First-principles data

| Crystal | System | Theory | Remark | Result |
|---|---|---|---|---|
| the reaction cyclo[C(CH2CH3)(SiCl2)CHCHCHCH]* → cyclo[C(CH2CH3)(SiCl)CHCHCHCH]* + Cl* on Si-terminated IrSi(011) (axes b < a < c) | - | rev-vdW-DF2 | this method missed its lab check | transition-state energy relative to the adsorbed reactant 0.39 eV |
| gas-phase TS for protolytic formation of ZnClI from ZnCl2 and HI with release of HCl | on the S = 0 spin surface | ωB97X-D3(BJ) | - | H···Cl separation in the nascent bond 1.70 Å; Mayer bond order of the developing hydrogen–chlorine bond 0.32 |